Computed values

an extra Ta atom in amorphous Ti35Al15N50 (relaxed from the largest voids, mean over sites) was studied in PBEsol on r²SCAN geometries (remark: not checked against measurements; a learned potential made the glass; an estimate, as the glass settled further at some sites), where its solution energy with bulk tantalum as the reference state equals -0.22 eV. Within DFT (r2SCAN), an additional tungsten atom in the amorphous Zr2Al2O7 matrix (charge state q = +3, electron chemical potential at midgap, average over the cells' most stable sites) (remark: not checked against measurements; a learned potential made the glass) is found to have a solution energy with bulk tungsten as the reference state of 2.10 eV and an E_sol (ref. free W atom) of -5.83 eV. A substitutional platinum impurity at the aluminum site (Pt_Al) in RhAl (Pm-3m) was studied in PBEsol on r²SCAN geometries (remark: not checked against measurements), where its heat of solution of platinum (references: bulk Pt and bulk Al) equals 2.21 eV. One Cl2 molecule in amorphous SiO2 with one OH group per six Si atoms (Si36O75H6 model) (lowest-energy solute site in one amorphous cell, centred 2.83 Å from the nearest atom of the solute-free host, minimum solute–host separation r(Cl–O) = 2.58 Å) was studied in r²SCAN+rVV10 (remark: not checked against measurements; the glass is a bond-switching model), where its solution energy E_sol (gas-phase reference, negative = bound) equals -0.45 eV and its E_sol(with ZPE) − E_sol(without ZPE) equals 0.03 eV. Interstitial P in CoSi2 (Fm-3m) (most stable site, P takes a site of Co and pushes that atom out, P next to 1 Co and 8 Si, host Co displaced off the lattice sites, P taken from PH3 with release of H2) was studied in r²SCAN+rVV10 on rescaled r²SCAN geometries (remark: not checked against measurements), where its energy of solution ΔE_sol (ZPE not included) equals 0.98 eV and its dissolution energy with r2SCAN zero-point correction equals 0.80 eV. an additional calcium atom in the amorphous ZrO2 matrix (charge state q = +2, electron chemical potential at midgap, average over the cells' most stable sites) was studied in DD-PBE0 on r²SCAN geometries (remark: not checked against measurements; a learned potential made the glass), where its E_sol (ref. free Ca atom) equals -6.65 eV. Bi on Al's site in PtAl2 (Fm-3m) was studied in optB86b-vdW on r²SCAN geometries (remark: not checked against measurements), where its heat of solution of bismuth (references: bulk Bi and bulk Al) equals 1.89 eV. Within PBEsol on r²SCAN geometries, a substitutional antimony impurity at the aluminum site (Sb_Al) in TiAlN2 (I4_1/amd) (ordered phase of the alloy) (remark: not checked against measurements) is found to have a heat of solution of antimony (references: bulk Sb and bulk Al) of 7.04 eV. an additional gold atom in the amorphous La2O3 matrix (charge state 0, averaged over the lowest-energy site in each cell) was studied in HSE06 on r²SCAN geometries (remark: not checked against measurements; a learned potential made the glass; charge or spin leaves the guest in some cells; the glass settled further in some cells), where its E_sol (ref. free Au atom) equals -0.63 eV. A substitutional ruthenium impurity at the iridium site (Ru_Ir) in IrSi (Pnma) (chemical potentials bounded by the elemental phases or spontaneous vacancy formation, competing compounds not considered) was studied in PBEsol on r²SCAN geometries (remark: not checked against measurements), where its defect formation energy of dissolved Ru, Ir-rich chemical potentials, bulk Ru reference equals 0.29 eV and its defect formation energy of dissolved Ru, Si-rich chemical potentials, bulk Ru reference equals -1.17 eV. Within DD-PBE0 on r²SCAN geometries, an extra Rb atom in porous organosilicate glass (SiCOH) with two methyl groups to three Si (charge state 0, averaged over the lowest-energy site in each cell) (remark: not checked against measurements; the glass is a bond-switching model; charge or spin leaves the guest in some cells) is found to have an E_sol (ref. free Rb atom) of -0.04 eV. Within optB86b-vdW on r²SCAN geometries, a substitutional bismuth impurity at the silicon site (Bi_Si) in Pd2Si (P-62m) (lowest-energy inequivalent site, rich limits bounded by the elemental phases or spontaneous vacancy formation, competing compounds not considered) (remark: not checked against measurements) is found to have a defect formation energy of dissolved Bi, Pd-rich chemical potentials, bulk Bi reference of -0.33 eV and a defect formation energy of dissolved Bi, Si-rich chemical potentials, bulk Bi reference of 1.69 eV. A substitutional platinum impurity at the nitrogen site (Pt_N) in Nb2N (P-31m) (lowest-energy inequivalent site, rich limits bounded by the elemental phases or spontaneous vacancy formation, competing compounds not considered) was studied in PBEsol on r²SCAN geometries (remark: not checked against measurements), where its defect formation energy of dissolved Pt, Nb-rich chemical potentials, bulk Pt reference equals 3.97 eV and its defect formation energy of dissolved Pt, N-rich chemical potentials, bulk Pt reference equals 7.18 eV. Within DFT (r2SCAN), a substitutional cobalt impurity at the nitrogen site (Co_N) in Ta5N6 (P6_3/mcm) (remark: not checked against measurements; the ideal crystal is unstable in this method) is found to have an E_sol(Co) vs. bulk Co and N2 of 3.61 eV. Within PBEsol on r²SCAN geometries, a substitutional sodium impurity at the zirconium site (Na_Zr) in ZrSi2 (Cmcm) (chemical potentials bounded by the elemental phases or spontaneous vacancy formation, competing compounds not considered) (remark: not checked against measurements) is found to have a defect formation energy of dissolved Na, Zr-rich chemical potentials, bulk Na reference of 3.54 eV and a defect formation energy of dissolved Na, Si-rich chemical potentials, bulk Na reference of 1.26 eV. Within RPBE on r²SCAN geometries, a substitutional palladium impurity at the scandium site (Pd_Sc) in ScAl (Pm-3m) (chemical potentials bounded by the elemental phases or spontaneous vacancy formation, competing compounds not considered) (remark: not checked against measurements; may not be converged with the cell's size) is found to have a defect formation energy of dissolved Pd, Sc-rich chemical potentials, bulk Pd reference of -0.57 eV and a defect formation energy of dissolved Pd, Al-rich chemical potentials, bulk Pd reference of -1.44 eV.